Computed values

r2SCAN+rVV10 gives hexafluoroacetylacetone (enol) adsorbed on W(110), with half a layer of O in threefold hollows (2×1) (non-dissociative adsorption, θ = 0.88 nm⁻²) a shortest bond length between an O atom of the adsorbate and an W atom of the surface of 2.12 Å, a shortest bond length between an C atom of the adsorbate and an W atom of the surface of 2.38 Å, a largest Δr(C–O) upon adsorption of 0.179 Å, a largest C-C bond length change, adsorbed minus free molecule of 0.118 Å and a largest Δr(O–H) upon adsorption of -0.029 Å.